{"formula": "fersmite (CaNb2O6)", "xc": "r2SCAN+rVV10", "magnetic moment [μB per atom]": 0.0}
{"formula": "trigonal Ga2GeSb2Te5", "sg": "P-3m1", "xc": "r2SCAN+rVV10", "magnetic moment [μB per atom]": 0.0}
{"formula": "BaAl2", "sg": "Fd-3m", "xc": "r2SCAN+rVV10", "magnetic moment [μB per atom]": 0.0}
{"formula": "hexagonal Zr6OsPb2", "sg": "P-62m", "xc": "r²SCAN", "magnetic moment [μB per atom]": 0.0}